Simulation summary

Ge1 O5 Sr1 Zr1 [C2/c, no. 15], neutral missing O atom (VO) (site 1 of 3), 32 atoms per supercell, pure elements as reference by DFT-HSE06 (remark: doubtful: it includes the strain energy of another functional's geometry) -> defect formation energy 7.03 eV